Simulation summary

C occupying a Si site at the coincidence-site-lattice Σ5 (210)[001] symmetric tilt boundary in fluorite NiSi$_{2}$ (on a Si site at a distance of 1.4 Å from the grain boundary plane, 1 solute atom per 1.30 nm² of boundary) was studied in r2SCAN (remark: not checked against measurements; the solute relaxes over 1 Å off that site), where its solute segregation energy, referenced to a substitutional site in bulk NiSi$_{2}$ (negative values favour segregation) equals -1.56 eV.